Calculated properties

crystal  symmetry  case  method  remark  result  experiment
Ba2Y2O5  C2/m  (010) surface, 8.5 Å film  hybrid DFT (HSE06)  -  calculated smallest direct gap 3.482 eV  -
MnSe₄TiV  P1, no. 1  point defect Ru_{Ti}, on 1 of 4 sublattice sites  DFT (r2SCAN)  -  net spin moment of the cell 0.000 μB; largest spin moment on one atom 4.347 μB  -
Hg4N2ICl  P63/mmc  -  DFT-PBEsol  -  volume 27 Å³ per atom  -
RhAg3Zn4  P4/mmm  (110) surface, 4.3 Å film  r2SCAN+D3(BJ)-ATM  -  work function 4.4 eV  -
WMoO6  Pm  -  rev-vdW-DF2  -  volume 13 Å³ per atom  -
Al₉MoNb₂  C2/m, no. 12  point defect Nb_{Al}× (site 3 of 5), 36-site supercell  DFT (r2SCAN)  -  mean outward shift of the defect site's first shell of neighbours 0.008 Å; largest shift of a host atom 0.089 Å  -
Ir₂Pt  Cmcm, no. 63  point defect Zn_{Pt}, on 1 of 12 sublattice sites  DFT-PBEsol  -  substitution energy -0.4 eV  -
MoS₂Se₂W  Pmn2₁, no. 31  point defect Ga_{W}, on 1 of 4 sublattice sites  rVV10  -  substitution energy 3.7 eV  -
BrHOSr  C2/m, no. 12  (010) surface, 8.5-Å-thick slab  r2SCAN+D3(BJ)  -  calculated band gap 4.7 eV  -
CdKRbSn  Amm2, no. 38  -  DFT (r2SCAN)  -  volume 40 Å³ per atom  -
BiGa₂O₈Sb  Cmmm, no. 65  (010) surface, 10.0-Å-thick slab  N12  -  electron affinity 6.9 eV  -
In₂Na₂S₆Si  Cc, no. 9  point defect Al_{Si}, on 1 of 4 sublattice sites  HISS  doubtful  calculated widest gap near the Fermi level 2.104 eV  undoped In2Na2S6Si (monoclinic, Cc): band gap = 3.27 eV